{"compound": "fluorinated m-HfO2(-111) (18.3 F/nm²)", "system": "recoil ejection of F from the surface, topmost F, bonded to 1 surface Hf atom, initial velocity along the outward normal, 1.31 nm² supercell, T = 0 K", "method": "r2SCAN molecular dynamics", "remark": "not checked against measurements", "outward kinetic energy left to the F once it has escaped (estimated after a recoil of 7.656 eV) [eV]": 0.06, "outward kinetic energy left to the F once it has escaped (estimated after a recoil of 8.077 eV) [eV]": 0.49, "outward kinetic energy left to the F once it has escaped (estimated after a recoil of 10.31 eV) [eV]": 2.70}
{"compound": "amorphous oxide with a metal composition of In:Ga:Zn = 1:4:1", "system": "Ga atom (with a share of the trapped electrons; neighbours O at 1.91, 1.93 and 1.97 Å; nearest metal Zn at 2.56 Å; 3.16 Å from the defect) at interstitial H (charge -1; as a hydroxyl; nearest metals Ga at 2.4 Å, Ga at 2.6 Å, Zn at 2.7 Å, Ga at 2.8 Å and In at 3.0 Å)", "method": "DFT-r2SCAN", "remark": "such values missed their lab check; a learned potential made the glass; it may ionize in a larger cell; metals trap two of the electrons, and in HSE06 such forms are almost never as stable as charge +1", "quadrupole coupling C_Q of ⁷¹Ga [MHz]": -16.0, "field-gradient asymmetry η": 0.37}